First-principles data

A (101)-oriented film of LaYAu<sub>4</sub> (thickness ~10 Å, Pd replacing the outermost Au atoms) was studied in DFT (PBEsol), where its mean nearest-neighbor separation equals 2.836 Å, its thickness excluding van der Waals radii equals 8.130 Å and its distance from a substituent to the closest unsubstituted atom of the slab equals 2.733 Å. Within HSE06 hybrid DFT, the (001) surface of monoclinic barium tungstate (P2<sub>1</sub>/m) (21.8-Å-thick slab) is found to have a mean nearest-neighbor separation of 1.966 Å, a separation of the film's two opposite outermost atomic planes of 20.00 Å and a minimum atomic pair distance r<sub>min</sub> of 1.773 Å. The (10-11) surface of rhombohedral Fe<sub>3</sub>Ga<sub>2</sub> (R-3m) (16.7-Å-thick slab) was studied in r2SCAN meta-GGA, where its mean nearest-neighbor separation equals 2.467 Å, its separation of the film's two opposite outermost atomic planes equals 16.45 Å and its minimum atomic pair distance r<sub>min</sub> equals 2.383 Å. Within r2SCAN meta-GGA, the (100) surface of tetragonal AgCuZn<sub>2</sub> (I-4m2) (7.4-Å-thick slab) is found to have a mean nearest-neighbor separation of 2.593 Å, a separation of the film's two opposite outermost atomic planes of 5.773 Å and a minimum atomic pair distance r<sub>min</sub> of 2.521 Å. Within HSE06 hybrid DFT, the (11-20) surface of RbZnP (P63/mmc) (8.1 Å film) is found to have a mean nearest-neighbor separation of 2.614 Å, a separation of the film's two opposite outermost atomic planes of 7.216 Å and a minimum atomic pair distance r<sub>min</sub> of 2.202 Å. The (001) surface of orthorhombic IrAl<sub>3</sub> (Cmcm) (16.9-Å-thick slab) was studied in r2SCAN meta-GGA, where its mean nearest-neighbor separation equals 2.553 Å, its separation of the film's two opposite outermost atomic planes equals 16.27 Å and its minimum atomic pair distance r<sub>min</sub> equals 2.525 Å. Within HSE06 hybrid DFT, the (100) surface of NaAcPb2S4 (I4/mmm) (8.9 Å film) is found to have a mean nearest-neighbor separation of 2.906 Å, a separation of the film's two opposite outermost atomic planes of 5.933 Å and a minimum atomic pair distance r<sub>min</sub> of 2.867 Å. A (11-20)-oriented film of KBaBi (thickness ~12 Å, Au replacing the outermost K atoms) was studied in DFT (PBEsol), where its mean nearest-neighbor separation equals 3.219 Å, its thickness excluding van der Waals radii equals 9.506 Å and its distance from a substituent to the closest unsubstituted atom of the slab equals 2.863 Å. Within r2SCAN meta-GGA, the (100) surface of tetragonal Ag<sub>3</sub>Cu (P4/nmm) (8.5-Å-thick slab) is found to have a mean nearest-neighbor separation of 2.678 Å, a separation of the film's two opposite outermost atomic planes of 7.213 Å and a minimum atomic pair distance r<sub>min</sub> of 2.400 Å. Within r2SCAN meta-GGA, the (100) surface of tetragonal BaPd<sub>2</sub>InAl (P4/nmm) (9.1-Å-thick slab) is found to have a mean nearest-neighbor separation of 2.697 Å, a separation of the film's two opposite outermost atomic planes of 7.036 Å and a minimum atomic pair distance r<sub>min</sub> of 2.432 Å. The (110) surface of Mg3Au4Zn (P4/mmm) (4.6 Å film) was studied in r2SCAN meta-GGA, where its mean nearest-neighbor separation equals 2.738 Å, its separation of the film's two opposite outermost atomic planes equals 2.622 Å and its minimum atomic pair distance r<sub>min</sub> equals 2.715 Å. The (110) surface of tetragonal Mn<sub>2</sub>CoAl (P4mm) (6.0-Å-thick slab) was studied in r2SCAN meta-GGA, where its mean nearest-neighbor separation equals 2.482 Å, its separation of the film's two opposite outermost atomic planes equals 4.353 Å and its minimum atomic pair distance r<sub>min</sub> equals 2.410 Å.